* rhombohedral La4Ru12Rh3As49 (space group R-3): r2SCAN density 7.55 g/cm³, energy above competing phases 28 meV/atom, cohesive energy 4.20 eV/atom
* hexagonal Sc9Hg4B16 (space group P-6m2): r2SCAN density 6.39 g/cm³, energy above competing phases 19 meV/atom, cohesive energy 5.50 eV/atom, states at Fermi level 0.34 per eV per atom